First-principles data

HSE06 predicts that monoclinic AlBBi2Ga4N4 (Cm) has a theoretical electronic band gap of 0.00 eV. HISS gives monoclinic Ag2S5Sr2Zr(010) surface (C2/m) (7.7 Å thick layer) a theoretical electronic band gap of 3.32 eV. OFR2 gives the point defect N_i^{0} in cubic FeIrV6 (Pm-3) (32-atom cell, chemical potentials of the pure elements) (remark: doubtful: it includes the strain energy of another functional's geometry) an E_form of -0.42 eV. r²SCAN+rVV10 predicts that Lu substituting for Zr (site 2 of 2) in Zr3Ni4Bi2Sb2 (Fmm2) (1 in 9) has a theoretical largest gap near EF of 0.463 eV and a theoretical energy gap between occupied and unoccupied states of 0.000 eV. PBEsol predicts that a neutral Ni vacancy (site 7 of 7) in Cr2Ni13 (P-1) (30-atom cell, Ni-rich) (remark: doubtful: the cells may be in different spin or electronic states, so their differences needn't come from the stated change) has an E_form of 1.74 eV. r²SCAN+D3(BJ)-ATM gives the point defect Ge_Al in tetragonal AlInMgSe4 (I-4) (1 of 8 replaced) a net spin magnetisation per cell of 1 μ_B and a largest atomic spin magnetic moment of 0.171 μ_B. HSEsol predicts that a 2D sheet of monoclinic Se4SnZr (P2/c) (1-layer) (remark: doubtful: this k-mesh is coarse for a metal) has an ionisation energy of 6.60 eV. r2SCAN gives the point defect Va_Mg^{0} (site 5 of 5) in hexagonal Mg15Sb (P-6m2) (calculated in a cell of 48 atoms) a mean density of states in a window of roughly ±0.4 eV centred on EF of 0.374 states/eV per atom. r2SCAN predicts that the point defect P_Ge (site 4 of 8) in rhombohedral Ge8Si5Sn3 (R3m) (4.17% P-doped) has a mean density of states in a window of roughly ±0.4 eV centred on EF of 0.136 states/eV per atom. LDA predicts that the point defect In_Cd (site 2 of 4) in tetragonal Cd5Hg3Te8 (P-4) (1 of 10 replaced) has a theoretical energy gap between occupied and unoccupied states of 0.000 eV. HSE06 predicts that a (010)-oriented slab of Nb5Ni (film thickness ~13 Å, {110}-oriented with respect to the parent cubic axes) has a theoretical electronic band gap of 0.00 eV. r2SCAN gives orthorhombic Au5Cu3In (Imm2) a mean density of states in a window of roughly ±0.4 eV centred on EF of 0.301 states/eV per atom and a mixing enthalpy with respect to I4/mmm Cu8In and I4/mmm Au8In of -22.77 meV atom⁻¹. PBEsol gives the point defect Ba_i^{0} in orthorhombic Ba4NiO8Sb (Cmmm) (28-atom cell, chemical potentials of the pure elements) an E_form of 1.69 eV. SCAN+rVV10 gives monoclinic CuIrS2(100) surface (C2/m) (11.7 Å thick layer) an ionisation energy of 4.07 eV. HSE06 predicts that the point defect F_i^{0} in monoclinic Pb8S3Se3Te2 (Pm) (calculated in a cell of 32 atoms) (remark: doubtful: the cells may differ in a second way, such as a distortion that only some of them made, so their differences needn't come from the stated change) has a theoretical largest gap near EF of 0.899 eV and a theoretical energy gap between occupied and unoccupied states of 0.000 eV. r2SCAN predicts that K3H2Cl (P-3m1) has a G_VRH of 10.08 GPa, a Young's modulus E in the Hill approximation of 24.71 GPa, an elastic modulus C11 of 27.10 GPa, an elastic modulus C12 of 8.60 GPa, an elastic modulus C13 of 9.35 GPa and an elastic modulus C33 of 26.29 GPa. PBEsol gives a (110)-oriented slab of Ir4Zn5 (slab thickness ca. 11 Å, Miller indices {100} in the underlying cubic lattice, Li substitution at the outermost Zn positions) an average nearest-neighbour interatomic distance of 2.588 angstrom, a separation of the outermost nuclei along the surface normal of 10.72 angstrom and a distance from a substituted site to the nearest host atom in the film of 2.927 angstrom. HSE06 gives the point defect Va_Sb^{0} in hexagonal N2SSbTi4 (P-6m2) (32-atom cell, chemical potentials of the pure elements) (remark: doubtful: it includes the strain energy of another functional's geometry) an E_form of 1.55 eV. PET-MAD-S 1.6+D3(BJ) (machine-learned potential) predicts that monoclinic AsGaIn6P2Sb4 (Cm) has a ΔEf of -0.23 eV/atom. PBEsol gives the point defect Ga_Zn (next to 1 S and 3 Se) in monoclinic MgSSeZn (Pm) (12.5% Ga-doped) a theoretical largest gap near EF of 1.510 eV and a theoretical energy gap between occupied and unoccupied states of 0.000 eV. PBEsol predicts that trigonal IrMg6Pd2 (P-3m1) has a ΔEf of -0.36 eV/atom. r2SCAN gives Rb2CuAuO4 (Amm2) a mixing enthalpy with respect to Cmcm RbCuO2 and Cmcm RbAuO2 of 11.84 meV atom⁻¹. HSE06 gives Br substituting for Se (6-fold site) in SrYAuSe3 (Cmcm) (1 in 18) a theoretical largest gap near EF of 1.983 eV and a theoretical energy gap between occupied and unoccupied states of 0.000 eV. HSE06 gives a neutral Al vacancy (site 8 of 8) in Al8PAs5Sb2 (Pm) (48-atom cell) (remark: doubtful: a missing or small moment may come from starting with too little spin, or none) a theoretical largest gap near EF of 1.362 eV and a theoretical energy gap between occupied and unoccupied states of 0.000 eV.